Computed values

According to r2SCAN, a neutral Ga-on-Se antisite in a sheet of GaSe (36-atom cell) (remark: doubtful) has a workfunction of 5.13 eV.